Computed values

orthorhombic Mg8Sb3AsN2 in Amm2, #38 by DFT-HSE06 (remark: doubtful: it includes the strain energy of another functional's geometry) => formation energy per atom -0.55 eV atom⁻¹
tetragonal ScPt5Si in P4/mmm, #123, neutral Pt antisite on the Si site, vs. pure elements, 28 atoms/cell by MACE-MPA-0 (machine-learned potential) => ΔEf 3.47 eV
A15 Nb3Ge, Nb-site As, 1 out of 24 by DFT-r2SCAN => ΔE_sub -0.23 eV
orthorhombic Pd5AgAu2 in Cmmm, #65 by EAM (force field) => compression modulus 172 GPa